Simulation summary

According to BLYP, a sheet of BiSbTe3 (remark: doubtful) has an ionization energy of 5.03 eV. According to DFT-PBEsol, a freestanding sheet of PbSnI6 has an ionization energy of 6.16 eV.